DFT results

We ran PBE0-D4//rev-vdW-DF2 on the sublimation of Nb2Cl10 (molecular crystal, space group P21/c, Z = 2 in the primitive cell) (remark: the same calculation in rev-vdW-DF2 missed its lab check on differences between like compounds) and found that its static sublimation energy without vibrational contributions is 106.5 kJ/mol, its heat of sublimation at 298 K is 101.5 kJ/mol and its DFT-D4 dispersion term in the electronic sublimation energy is 127.4 kJ/mol.
We ran r2SCAN+rVV10//rev-vdW-DF2 on solid Ga(C9H15N2)(Me)2 (C9H15N2 has SMILES CC(C)(C)NCc1ccc[n-]1) (hypothetical molecular crystal built by substitution into the Al analogue's structure, P21/c, 4 f.u. per primitive cell) (remark: the same calculation in rev-vdW-DF2 missed its lab check on differences between like compounds) and found that its static sublimation energy without vibrational contributions is 119.7 kJ/mol and its ΔH_sub(298 K) estimated as ΔE_static − 2RT is 114.7 kJ/mol.